Simulation summary

Hg3Cd3SSe5 (P3m1) | r²SCAN (remark: doubtful: so small a gap may close between the k-points) | calculated VBM–CBM gap: 0.05 eV